First-principles data

Task: estimate the DFT (r2SCAN) result for PdZrF6 (No. 148).
Answer: volume per atom 15.4 Å³ per atom